Computed values

[PBE0-D3(BJ)/SMD//B3LYP-D4 with no outer waters] aqueous conversion of [Ta(C4H4O6)(OH)3(H2O)] (distorted octahedral, singlet, ligand bound by 1 alcohol O and 1 carboxyl O, protonated at alcohol O and carboxyl O) to [Ta(C4H4O6)(OH)3(H2O)2] (pentagonal bipyramidal, singlet, ligand bound by 1 alcohol O and 1 carboxyl O, protonated at alcohol O and carboxyl O), balanced by liquid water; ligand, in any protonation state: L-tartrate (remark: not checked against measurements): standard Gibbs energy change at 25 °C = 37.8 kJ/mol
[r2SCAN+rVV10//rev-vdW-DF2] surface reaction SiF₂CH₃_ads → CH₃_ads + SiF₂_ads on TaSi₂(10-12), Si termination (remark: the same calculation in rev-vdW-DF2 missed its lab check): activation barrier from the adsorbed reactant = 0.67 eV
[DD-RSH-CAM] MgAl2O4 spinel (Fd-3m), Na on Al's site (remark: a charge may not be stable; the host's gap may be too wide): transition level above valence band (0/-1) = 3.02 eV, transition level below conduction band (0/-1) = 6.22 eV, transition level above valence band (-1/-2) = 3.24 eV, transition level below conduction band (-1/-2) = 5.99 eV
[r2SCAN+rVV10] amorphous Ta₂O₅ film surface with an areal OH density of 4.7/nm², reaction O-H* + MoO2Cl2 → O-MoOCl2(OH)* at a full inhibitor layer of butylphosphonic acid (bound by BuPO3H2 + OH* → PC4H10O3* + H2O; 4.7 per nm²), less one molecule per cell,, 1.27 nm² surface unit cell (remark: not checked against measurements; a surface atom is drawn up, over an unknown barrier; an unconfirmed saddle; one patch of a glass that a learned potential made; the reference layer relaxed to a lower form; the slab has a lower form): transition-state energy (relative to the separated reactants) = 0.99 eV, activation barrier (from the adsorbed state) = 2.21 eV, shift of the transition-state energy by the inhibitor (inhibited less uninhibited surface, each at its best site) = 2.63 eV
[RPBE] S impurity at the Σ9 (221)[1-10] symmetric tilt grain boundary in face-centered cubic Cu, one solute per 0.77 nm² of boundary area (remark: only its sign in r2SCAN was checked against measurements): Rice-Wang change in the work of separation per solute atom (negative if embrittling) (solute at its most stable site on either fracture surface) = -1.55 eV
[HSE06-D3//r2SCAN+rVV10] CoCp(CO)2 adsorbed on hydroxylated monoclinic HfO2(-111), with 2.3 terminal OH and 2.3 bridging OH per nm², coverage 0.76 per nm², intact (remark: not checked against measurements; a bond of the surface opens): adsorption energy (negative if bound) = -1.03 eV
[DD-PBE0] interstitial O in amorphous In-Ga oxide (In:Ga = 2:1), at a site where it rests at charge 0 as a peroxide ion, with O bonded to In at 2.18 Å, In at 2.23 Å, In at 2.26 Å, and O bonded to In at 2.17 Å, In at 2.43 Å, In at 2.56 Å, Fermi level at the conduction band minimum, against ½O2 (remark: a learned potential made the glass; not checked against measurements, and a related check on crystals missed; a single hole may be bound too weakly; one site in one model): formation energy (charge -1) = 0.50 eV
[scalar-relativistic LDA] free pair of neutral argon and osmium atoms, lowest electronic state found, relative to the separated-atom limit (remark: not checked against measurements; lacks spin-orbit coupling, which matters here): interaction energy (1.6 Å apart) = 9.099 eV, interaction energy (1.8 Å apart) = 3.366 eV, interaction energy (2 Å apart) = 1.135 eV, interaction energy (2.2 Å apart) = 0.581 eV, interaction energy (2.4 Å apart) = 0.228 eV, interaction energy (2.6 Å apart) = 0.041 eV